[PBEsol] defect in silicon comprising 1 added B, 1 added Sb and 4 missing Si (geometry 788226): energy difference ΔE with respect to the starting configuration = -1.46 eV